First-principles data

Within transition-state theory on optB88-vdW//r²SCAN+rVV10, the reaction C4H12NSi* + H2 → C4H13NSi + H* at a full inhibitor layer of bis(dimethylamino)dimethylsilane (bound by SiMe2(NMe2)2 + H* → SiC4H12N* + C2H7N; 2.1 per nm²) on amorphous SiO2 with 4.1 OH per nm² (1.45 nm² cell, gas at 10 Pa) (remark: r2SCAN+rVV10 missed its lab check on layers' densities and losses; one patch of a glass that a learned potential made; the loss may only thin the layer; the slab has a lower form) is found to have a log10 of the net rate per site in s⁻¹, ignoring competing reactions (150 °C) of -27.1, a log10 of the net rate per site in s⁻¹, ignoring competing reactions (250 °C) of -21.4, a log10 of the net rate per site in s⁻¹, ignoring competing reactions (350 °C) of -17.5 and a log10 of the net rate per site in s⁻¹, ignoring competing reactions (450 °C) of -14.7. The reaction N-H* + Hf(MeCp)2Me(OMe) → N-Hf(MeCp)2(OMe)* + CH4 (Hf(MeCp)2Me(OMe) = methoxo(methyl)bis(methylcyclopentadienyl)hafnium) at a full inhibitor layer of acetylacetone (enol) (bound by Hacac + NH2* → C5H7O2* + NH3; 3.4 per nm²), less one molecule per cell, on amorphous Si3N4 surface with 4.3 NH2 nm⁻² and 4.3 NH nm⁻² (1.16 nm² cell, gas at 10 Pa) was studied in transition-state theory on rev-vdW-DF2//r²SCAN+rVV10 (remark: not checked against measurements; an unconfirmed saddle; its edge-sharing tetrahedra may be unusually reactive; one patch of a glass that a learned potential made; the separated products may be too high; the slab has a lower form; with estimated vibrations), where its log10 of the net rate per site in s⁻¹, ignoring competing reactions (150 °C) equals -21.4, its log10 of the net rate per site in s⁻¹, ignoring competing reactions (250 °C) equals -18.2 and its log10 of the net rate per site in s⁻¹, ignoring competing reactions (350 °C) equals -16.1.